Calculated properties

compound, symmetry, theory, ρ × λ (worst axis) [×10⁻¹⁶ Ω m²]
Y2Al3Si2, C2/m, DFT (r2SCAN), 22.6
NbV2Pd8, C2/m, DFT (r2SCAN), 27.5
AgAl₃La₁₂, P4/mmm, DFT (r2SCAN), 19.6
Al₆GaZn₂, C2/m, DFT (r2SCAN), 8.19